Calculated properties

Ag2I4MoO14 [C2/c] by optB86b-vdW -> formation enthalpy -0.7 eV/atom